Calculated properties

Compound & Symmetry & System & Method & Remark & Result \\
\hline
NbHf3O8 & P2/m & +1% uniaxial strain along [010] & r²SCAN & - & average volume per atom 12.3 A^3/atom \\
Sn3As2 & Pn-3m & - & GGA-PBEsol & - & volumetric mass density 5.637 g cm⁻³; average distance from each atom to its closest neighbor 2.893 Å; unit-cell parameter a 6.680 Å; ⟨d⟩ from the Sn site to its 4 NNs 2.893 Å \\
LuLa4Sc3Si4 & C2/m & +1% uniaxial strain along [001] & r²SCAN & - & computed E$_{gap}$ 0.00 eV \\
orthorhombic InBPSb & Pmm2, no. 25 & - & LDA & - & density of states within about 0.2 eV of the Fermi energy 0.425 states/eV per atom; average Fermi velocity 7.040 10⁵ m/s \\
tetragonal La$_2$NiTiO$_6$ & P4/mmm, no. 123 & - & GGA-PBEsol & - & average volume per atom 11.5 A^3/atom \\
trigonal Ti$_2$Si$_3$C$_5$ & P3m1, no. 156 & uniaxial strain ∥ [0001]: -0.5% & GGA-PBEsol & doubtful & low-frequency dielectric constant 18.0 \\
tetragonal TiNiAl$_2$ & I4/mmm, no. 139 & uniaxial strain ∥ [001]: +3% & GGA-PBE & - & unit-cell parameter a 4.259 Å; length of lattice vector c 6.273 Å; volumetric mass density 4.686 g cm⁻³; average distance from each atom to its closest neighbor 2.645 Å; shortest center-to-vertex distance in the Ti coordination polyhedron 2.645 Å; longest center-to-vertex distance in the Ti coordination polyhedron 2.645 Å \\
orthorhombic Bi$_2$WO$_6$ & Cmce, no. 64 & - & GGA-PBE & doubtful & m$_e$* 0.33 mₑ \\
rhombohedral ordered Cd$_{0.6}$Hg$_{0.4}$Te & R3m, no. 160 & P = 1 GPa & GGA-PBE & - & average volume per atom 35.5 A^3/atom \\
rhombohedral ordered RuGe$_{0.25}$Si$_{0.75}$ & R3, no. 146 & -1.5% biaxial strain parallel to (0001) & PET-OMAD-S+D3(BJ) (machine-learned potential) & - & average volume per atom 12.5 A^3/atom \\
tetragonal ordered Nb$_{0.5}$Ta$_{0.5}$ & P4/mmm, no. 123 & - & GGA-PBEsol & - & density of states within about 0.2 eV of the Fermi energy 1.201 states/eV per atom \\
orthorhombic MnHg$_2$O$_3$ & Pmmn, no. 59 & - & PBE+U & - & ΔE$_f$ -1.02 eV atom⁻¹ \\